Simulation summary

bare Ru(0001) vs. a-Al2O3 (7.2 OH/nm²), initial uptake of tricarbonyl(trimethylenemethane)ruthenium after the inhibitor butanal (100 Pa; a full layer wherever it stays), precursor pressure of 10 Pa; transition-state theory on optB88-vdW//r2SCAN+rVV10 (no better than guessing on published processes) (remark: r2SCAN+rVV10 missed its lab check on sticking probabilities; first steps on ideal surfaces, not a film's selectivity; one patch of a glass that a learned potential made; the limits are for a further step that takes 1 s or no time; the slab has a lower form; this approach missed its lab check on selectivity; uptake on Al2O3 is rough; uptake on Ru(0001) may be too high); lower limit of log10 of the uptake rate on Ru(0001) over that on Al2O3 (150 °C) -2.8; lower limit of log10 of the uptake rate on Ru(0001) over that on Al2O3 (250 °C) -2.2; lower limit of log10 of the uptake rate on Ru(0001) over that on Al2O3 (350 °C) -1.7; upper limit of log10 of the uptake rate on Ru(0001) over that on Al2O3 (150 °C) 0.6; upper limit of log10 of the uptake rate on Ru(0001) over that on Al2O3 (250 °C) 0.6; upper limit of log10 of the uptake rate on Ru(0001) over that on Al2O3 (350 °C) 1.5